- Y3FeNi8 [R-3m]: r2SCAN largest atom-resolved magnetic moment 2.82 Bohr magnetons, μ_0M_s 0.29 T, magnitude of the spin polarization at the Fermi level 62 %, energy change from FM to the most stable non-FM ordering 63.9 meV per magnetic atom
- V<sub>2</sub>Bi [I4/mmm]: r2SCAN (remark: the magnetic order is undecided) largest atom-resolved magnetic moment 1.90 Bohr magnetons, μ_0M_s 0.00 T, magnitude of the spin polarization at the Fermi level 0.0 %